Compound & Method & Volume added by the dopant [Å³] & Energy left once the dopant is taken out [eV] & Volume change left once the dopant is taken out, in size [Å³] \\
\hline
a-Ni$_{0.50}$(Si,Ge)0.50/Si$_{0.5}$Ge$_{0.5}$ interface model 2 with Sn_Ge in plane 2 (site 4, first shell of 2 Ge and 2 Si) & r2SCAN & 5.59 & -0.0012 & 0.36 \\
substitutional Sb on Si site 1 (3 Ti, 2 Ge and 1 Si neighbors) in plane 1 of the amorphous Ti$_{0.62}$(Si,Ge)0.38/Si$_{0.5}$Ge$_{0.5}$ interface (sample 3) & r2SCAN & 6.94 & 0.00040 & 0.069 \\
Sn for Si in plane 3 (site 4, with 4 Si as neighbours) at a contact of amorphous Ti0.50Si0.50 on Si, sample 14 & r2SCAN & 8.14 & -2e-05 & 0.24 \\
As substituting for Si in atomic layer 2 of the interface between amorphous Ti$_{0.33}$Si$_{0.67}$ and Si (site 4, coordinated by 1 Ti and 4 Si, sample 2) & r2SCAN & -0.694 & 0.0018 & 0.77 \\
P for Si in the film (site 6, with 9 Ti as neighbours) at a contact of amorphous Ti0.62(Si,Ge)0.38 on Si0.5Ge0.5, sample 1 & r2SCAN & -0.651 & 0.00 & 0.037 \\
P for Si in the film (site 23, with 7 Ti and 2 Si as neighbours) at a contact of amorphous Ti0.50Si0.50 on Si, wide sample 7 & r2SCAN & 0.153 & 0.00092 & 0.15 \\
Si-site B at the junction of amorphous Ti$_{0.50}$(Si,Ge)0.50 with Si$_{0.5}$Ge$_{0.5}$ (sample no. 18, layer 2, site no. 1, local environment: 2 Ge, 2 Si) & r2SCAN & -9.89 & 0.00027 & 0.17 \\
sulfur atom replacing silicon at film site 8, with 5 titanium and 3 silicon neighbours, in wide sample 9 of an amorphous Ti$_{0.50}$Si$_{0.50}$ contact to silicon & r2SCAN & 8.31 & 0.32 & 4.1 \\
Al-doped a-Ti$_{0.50}$Si$_{0.50}$/Si contact (sample 6, dopant on Si site 5 in the film, coordination 6 Ti + 2 Si) & r2SCAN & 0.816 & 0.00060 & 0.16 \\
Sn for Si in plane 1 (site 2, with 2 Mo and 3 Si as neighbours) at a contact of amorphous Mo0.33Si0.67 on Si, sample 1 & r2SCAN & 11.7 & 0.022 & 1.1 \\
P-doped a-Ti$_{0.50}$Ge$_{0.50}$/Ge contact (sample 1, dopant on Ge site 3 in the film, coordination 5 Ti + 2 Ge) & r2SCAN & -2.49 & 0.00 & 0.023 \\
boron impurity occupying silicon site 1 in plane 3, surrounded by 4 Si, at an amorphous Ni$_{0.50}$Si$_{0.50}$ contact on silicon (sample 1) & r2SCAN & -9.17 & -0.00019 & 0.19 \\
Al_Si defect with 1 Ge and 3 Si in its coordination shell at site 1 in plane 3 of the Si$_{0.5}$Ge$_{0.5}$/a-Ti$_{0.50}$(Si,Ge)0.50 junction (wide sample 3) & r2SCAN & 1.75 & 0.00050 & 0.091 \\
Se-doped a-Ti$_{0.50}$Ge$_{0.50}$/Ge contact (sample 2, dopant on Ge site 7 in the film, coordination 4 Ti + 1 Ge) & r2SCAN & -0.153 & 0.0019 & 0.17 \\
Sb for Si in plane 2 (site 2, with 1 Ti and 4 Si as neighbours) at a contact of amorphous Ti0.50Si0.50 on Si, sample 7 & r2SCAN & 9.56 & 0.013 & 2.0 \\
Sb substituting for Si in atomic layer 1 of the interface between amorphous Co$_{0.50}$Si$_{0.50}$ and Si (site 2, coordinated by 3 Co and 4 Si, sample 1) & r2SCAN & 5.79 & 0.00034 & 0.098 \\